When the aqueous cleavage of the Ge-Ge bond of Ge(OGeH3)2(GeH3)-GeH3 (a cluster model of germanium under its native oxide) by HF (3 additional explicit water molecules, 1 M etchant, associative mechanism) is calculated with LC-ωPBE-D3(BJ)/SMD//B3LYP-D4 (remark: this method missed its lab check; the change with temperature is unreliable; rough, as its top isn't a saddle; ωB97M-V's barriers for Ge and SiGe are far above those from measured etch rates), the decadic logarithm of the Eyring–Polanyi rate per bond in s⁻¹ at 80 °C with etchant at 1 mol dm⁻³ is -10.0.

When the cleavage of the Si–Si bond in the Si cluster model Si(SiH3)F2-SiH3 by aqueous F⁻ (6 additional explicit water molecules, 1 M etchant, associative mechanism) is calculated with ωB97M-V/C-PCM//B3LYP-D4 (remark: this method missed its lab check; the change with temperature is unreliable), the decadic logarithm of the Eyring–Polanyi rate per bond in s⁻¹ at 80 °C with etchant at 1 mol dm⁻³ is 2.9.

When the Ge-O bond-breaking step in the wet etch of GeF3-OSi(OH)3 (cluster model of Ge silicate) by aqueous HF with H3O⁺ (microsolvated by 3 additional H2O, c(preassociated etchant) = 1 mol/L, associative path) is calculated with r²SCAN-D4/SMD//B3LYP-D4 (remark: this method missed its lab check; the change with temperature is unreliable), the log10 of the per-bond transition state theory rate in s⁻¹ at 80 °C with 1 M preformed etchant complex is 7.0.

When the oxidation of the SiGe model compound GeH(SiH3)2–H at the Ge–H bond with ClO⁻ in aqueous solution (extra explicit H2O: 3, etchant: 1 mol/L, mechanism: one-step oxidation) is calculated with PBE0-D3(BJ)/SMD//B3LYP-D4 (remark: this method missed its lab check; the change with temperature is unreliable; B3LYP-D4 and ωB97M-V disagree, so the saddle may be misplaced; only the oxidant's O transfer was searched, and its Cl transfer may be much faster; ωB97M-V's barriers for Ge and SiGe are far above those from measured etch rates), the decadic logarithm of the Eyring–Polanyi rate per bond in s⁻¹ at 80 °C with etchant at 1 mol dm⁻³ is -3.7.

We ran PBE0-D3(BJ)/SMD//B3LYP-D4 on the aqueous reaction in which a water molecule, assisted by H3PO4, cleaves the Si-H bond of SiF3-H (3 additional explicit water molecules, 1 M etchant, associative mechanism) (remark: this method missed its lab check; the change with temperature is unreliable) and found that its decadic logarithm of the Eyring–Polanyi rate per bond in s⁻¹ at 80 °C with etchant at 1 mol dm⁻³ is 2.0 and its decadic logarithm of the Eyring–Polanyi rate per bond in s⁻¹ at 160 °C with etchant at 1 mol dm⁻³ is 2.4.

We ran ωB97M-V/C-PCM//B3LYP-D4 on the aqueous-phase oxidation of SiH2(OH)-SiF3 (a model cluster for silicon) by HO2⁻ at the Si-Si bond (3 extra explicit H2O, [etchant] = 1 M, multistep oxidation pathway) (remark: this method missed its lab check; the change with temperature is unreliable; counts from a minimum that may not be reached) and found that its decadic logarithm of the Eyring–Polanyi rate per bond in s⁻¹ at 80 °C with etchant at 1 mol dm⁻³ is 2.6.

When the aqueous cleavage of the Si-O bond of SiF-O at a corner of the cube Si8O12, whose other corners bear H (a cluster model of SiO2) by acid hydrolysis with H3O⁺ (3 additional explicit water molecules, 1 M etchant, associative mechanism) is calculated with r²SCAN-D4/SMD//B3LYP-D4 (remark: this method missed its lab check; the change with temperature is unreliable; probably too high, as the hydronium must stay beside the bond), the decadic logarithm of the Eyring–Polanyi rate per bond in s⁻¹ at 80 °C with etchant at 1 mol dm⁻³ is -4.0 and the decadic logarithm of the Eyring–Polanyi rate per bond in s⁻¹ at 160 °C with etchant at 1 mol dm⁻³ is -2.8.

We ran DLPNO-CCSD(T)/CBS//B3LYP-D4 plus ωB97M-V/SMD solvation on water attack on cluster-modeled SiO2 (Si(OH)F2-OSiH3) with Si-O bond rupture in aqueous solution (1 extra explicit H2O, pure water, associative mechanism) (remark: this method missed its lab check; the change with temperature is unreliable) and found that its base-10 logarithm of the per-bond Eyring rate (s⁻¹) in neat water at 80 °C is 0.3 and its base-10 logarithm of the per-bond Eyring rate (s⁻¹) in neat water at 160 °C is 1.2.